r2SCAN run on Zn8Au24Th4Ba11Rb (P6/mmm, No. 191) finished: bulk modulus B0 = 53 GPa